Simulation summary

crystal & symmetry & system & functional & result \\
\hline
NbFe4Pd & F-43m & point defect Nb_{Pd}[0], 24-atom simulation cell & PBEsol & mean density of states in a window of roughly ±0.4 eV centred on EF 0.986 states/eV per atom; spin polarisation of the electronic states near the Fermi level -8.53 %; net spin magnetisation per cell 22.16 μ_B; max. atomic spin moment ms 1.549 μ_B \\
Ti2MoBi & P4/mmm & point defect Ta_{Ti}, substituted fraction x = 1/16 & optB88-vdW & mean density of states in a window of roughly ±0.4 eV centred on EF 0.771 states/eV per atom \\
CoNiCu3 & Cm & - & r2SCAN & mean density of states in a window of roughly ±0.4 eV centred on EF 0.631 states/eV per atom; spin polarisation of the electronic states near the Fermi level -42.54 %; polycrystalline shear modulus in the Voigt-Reuss-Hill approximation 72.57 GPa; VRH-averaged elastic modulus E 192.2 GPa; max. atomic spin moment ms 1.929 μ_B; Hill-averaged Poisson ratio 0.324 \\
Pd2In3 & P-3m1 & point defect Y_{In} (11-fold site), substituted fraction x = 1/18 & HSE12s & mean density of states in a window of roughly ±0.4 eV centred on EF 0.260 states/eV per atom \\